formula, space group, theory, room-temperature resistivity [μΩ-cm]
Sc₃Be₂Si₂As, R3̄m, GGA-PBEsol, 17.2
BaMg2Ge2, I4/mmm, GGA-PBEsol, 56.8
Th2Be2AlSi, Imm2, GGA-PBEsol, 44.2
YThGa₄, P6/mmm, r²SCAN, 38.4